the gas-phase dissociation GeF3(OH) → GeF2(OH) + F by ωB97M-V//ωB97X-D3(BJ) (remark: not checked against measurements) => bond dissociation energy at 0 K 5.28 eV
gas-phase dissociation AlMe(NH2)2 → AlMe(NH2) + NH2 by r2SCAN-D4//ωB97X-D3(BJ) (remark: not checked against measurements) => bond dissociation energy at 0 K 4.35 eV
the gas-phase dissociation TaF4(OtBu) → TaF3(OtBu) + F by r2SCAN-D4//ωB97X-D3(BJ) (remark: not checked against measurements) => bond dissociation energy at 0 K 6.16 eV
gas-phase dissociation SiF3(SMe) → SiF3 + SMe by B2GP-PLYP-D3(BJ)//ωB97X-D3(BJ) (remark: not checked against measurements) => bond dissociation energy at 0 K 3.93 eV
gas-phase dissociation Si(iPr)3 → Si(iPr)2 + iPr by r2SCAN-D4//ωB97X-D3(BJ) (remark: not checked against measurements) => bond dissociation energy at 0 K 2.36 eV
Cr + S dissociation channel of the isolated CrS molecule by CCSD(T)//ωB97X-D3(BJ) (remark: not checked against measurements) => bond dissociation energy at 0 K 3.16 eV
Cl atom loss from gaseous CHFClI to form CHFI by CCSD(T)//ωB97X-D3(BJ) (remark: not checked against measurements) => bond dissociation energy at 0 K 3.38 eV
the gas-phase dissociation ZrO(OH) → ZrO + OH by B2GP-PLYP-D3(BJ)//ωB97X-D3(BJ) (remark: not checked against measurements; a ground state's spin is unsure) => bond dissociation energy at 0 K 5.17 eV
H atom loss from gaseous RhHCl2 to form RhCl2 by ωB97M-V//ωB97X-D3(BJ) (remark: not checked against measurements; a ground state's spin is unsure) => bond dissociation energy at 0 K 2.24 eV
gas-phase dissociation GeH2(tBu) → GeH(tBu) + H by CCSD(T)//ωB97X-D3(BJ) (remark: not checked against measurements) => bond dissociation energy at 0 K 2.43 eV
O atom loss from gaseous PdO(OH) to form Pd(OH) by ωB97M-V//ωB97X-D3(BJ) (remark: not checked against measurements) => bond dissociation energy at 0 K 2.50 eV
TeCl(SH)(g) dissociating to TeCl(g) and SH(g) by PBE0-D3(BJ)//ωB97X-D3(BJ) (remark: not checked against measurements) => bond dissociation energy at 0 K 2.28 eV
gas-phase dissociation iPrOH → (CH3)2COH + H, parent molecule: isopropanol by r2SCAN-D4//ωB97X-D3(BJ) (remark: not checked against measurements) => bond dissociation energy at 0 K 3.69 eV
H atom loss from gaseous GeH3F to form GeH2F by ωB97M-V//ωB97X-D3(BJ) (remark: not checked against measurements) => bond dissociation energy at 0 K 3.53 eV
the gas-phase dissociation Ru(allyl)I(CO)2 → Ru(allyl)(CO)2 + I by ωB97M-V//ωB97X-D3(BJ) (remark: not checked against measurements) => bond dissociation energy at 0 K 2.05 eV
the gas-phase dissociation YMe3 → YMe2 + CH3 by ωB97M-V//ωB97X-D3(BJ) (remark: not checked against measurements) => bond dissociation energy at 0 K 2.88 eV
F atom loss from gaseous GeFCl2 to form GeCl2 by PBE0-D3(BJ)//ωB97X-D3(BJ) (remark: not checked against measurements) => bond dissociation energy at 0 K 3.14 eV
gas-phase dissociation ZrCp(NMe2)2 → ZrCp(NMe2) + NMe2 by B2GP-PLYP-D3(BJ)//ωB97X-D3(BJ) (remark: not checked against measurements) => bond dissociation energy at 0 K 3.94 eV
the gas-phase dissociation GeH2(iPr) → GeH(iPr) + H by r2SCAN-D4//ωB97X-D3(BJ) (remark: not checked against measurements) => bond dissociation energy at 0 K 2.56 eV
the gas-phase dissociation GaMe2(nPr) → GaMe2 + nPr by B2GP-PLYP-D3(BJ)//ωB97X-D3(BJ) (remark: not checked against measurements) => bond dissociation energy at 0 K 3.03 eV
gas-phase dissociation Hf(EtCp) → Hf + EtCp by B2GP-PLYP-D3(BJ)//ωB97X-D3(BJ) (remark: not checked against measurements; spin-contaminated; an atom's spin-orbit lowering may be too small) => bond dissociation energy at 0 K 4.29 eV
RhCl(OH)(g) dissociating to RhCl(g) and OH(g) by PBE0-D3(BJ)//ωB97X-D3(BJ) (remark: not checked against measurements) => bond dissociation energy at 0 K 2.98 eV
Br atom loss from gaseous GeCl3Br to form GeCl3 by CCSD(T)//ωB97X-D3(BJ) (remark: not checked against measurements) => bond dissociation energy at 0 K 3.22 eV
gas-phase dissociation TeMe(CF3) → Te(CF3) + CH3 by ωB97M-V//ωB97X-D3(BJ) (remark: not checked against measurements) => bond dissociation energy at 0 K 2.33 eV
gas-phase dissociation AlH2(OtBu) → AlH2 + OtBu by ωB97M-V//ωB97X-D3(BJ) (remark: not checked against measurements) => bond dissociation energy at 0 K 5.06 eV
InH(NH3)(g) dissociating to InH(g) and NH3(g) by r2SCAN-D4//ωB97X-D3(BJ) (remark: not checked against measurements) => bond dissociation energy at 0 K 0.42 eV
gas-phase dissociation HfF2(NMe2) → HfF2 + NMe2 by r2SCAN-D4//ωB97X-D3(BJ) (remark: not checked against measurements; the spin-orbit correction may lower a closed shell slightly too much) => bond dissociation energy at 0 K 4.04 eV
gas-phase dissociation HfCp2 → HfCp + Cp by ωB97M-V//ωB97X-D3(BJ) (remark: not checked against measurements; a ground state's spin is unsure) => bond dissociation energy at 0 K 4.51 eV
gas-phase dissociation AlH2(NHtBu) → AlH2 + NHtBu by r2SCAN-D4//ωB97X-D3(BJ) (remark: not checked against measurements) => bond dissociation energy at 0 K 4.10 eV
gas-phase dissociation P(tBu)Cl2 → P(tBu)Cl + Cl by PBE0-D3(BJ)//ωB97X-D3(BJ) (remark: not checked against measurements) => bond dissociation energy at 0 K 3.46 eV
Cl atom loss from gaseous MoClBr2 to form MoBr2 by B2GP-PLYP-D3(BJ)//ωB97X-D3(BJ) (remark: not checked against measurements) => bond dissociation energy at 0 K 3.98 eV
gas-phase dissociation Rh(hfac)(CO)2 → Rh(hfac)(CO) + CO, hfac: hexafluoroacetylacetonato by r2SCAN-D4//ωB97X-D3(BJ) (remark: not checked against measurements) => bond dissociation energy at 0 K 2.49 eV